r²SCAN molecular dynamics gives the recoil ejection of HfF from the surface of reconstructed bare m-HfO₂ (001), with O swapped for 2 F at 11.4 nm⁻² (single trajectory, E_recoil = 22.13 eV, HfF with its bridging ligands kicked collectively along the outward normal, 3 Hf–O + 3 Hf–F + 1 F–Hf bonds to the surface, Hf depth 1.41 Å below the top atom, cell area 1.06 nm², 0 K, leaving fragment = kicked atoms + ligands still attached − any lost) (remark: may be off, as the trajectory didn't conserve energy well) a kinetic energy of the departing fragment along the normal (at 12.87 fs) of 19.25 eV, a kinetic energy of the departing fragment along the normal (at 23.47 fs) of 15.69 eV, a kinetic energy of the departing fragment along the normal (at 37.64 fs) of 12.16 eV, a kinetic energy of the departing fragment along the normal (at 53.61 fs) of 8.75 eV, a kinetic energy of the departing fragment along the normal (at 71.78 fs) of 6.05 eV and a kinetic energy of the departing fragment along the normal (at 92.08 fs) of 4.97 eV.